DFT results

tetragonal ZnPdLa2As2O2 in P-4m2, +2.4% equibiaxial strain in (110), other strain components zero
functional: MACE-MPA-0 (machine-learned potential)
remark: without LO-TO splitting
highest-frequency Γ mode without LO–TO splitting: 390 cm^-1

cubic ZnBe3Se4 in P-43m, under 10 GPa pressure
functional: DFT-HSE06
remark: without LO-TO splitting
highest-frequency Γ mode without LO–TO splitting: 627 cm^-1

hexagonal Sc2PBi in P6_3/mmc
functional: DFT-PBEsol
remark: without LO-TO splitting
highest-frequency Γ mode without LO–TO splitting: 337 cm^-1

tetragonal NbTi3CN3 in P4mm
functional: PET-MAD-S 1.6 (machine-learned potential)
remark: without LO-TO splitting
highest-frequency Γ mode without LO–TO splitting: 635 cm^-1